DFT results

Calculations on an O atom (bonded to 3 Ga; 2.81 Å from the defect) at interstitial H (charge -1; as H on metal; nearest metals Ga at 1.5 Å, Ga at 3.6 Å, Ga at 3.6 Å and Zn at 3.9 Å) in amorphous InGaZnO4 of low density (4.75 g/cm³) with HSE06 on r²SCAN geometries (remark: such values missed their lab check; a learned potential made the glass; usually not the lowest form at this charge) yield a ¹⁷O C_Q of 5.73 MHz.